DFT results

Crystal; Symmetry; Case; experiment; Method; Result
AlN; Fm-3m; (001) surface, 6.1 Å film; AlN (wurtzite, P63mc): electron affinity 1.9 eV (298 K); HSE06@PBE; CBM depth below vacuum 1.35 eV
tetragonal Ge2W; #139; neutral tungsten-on-germanium antisite defect (WGe), 27-atom cell; -; LDA; density of states N(E) averaged over approximately EF ± 0.4 eV 0.345 states/eV per atom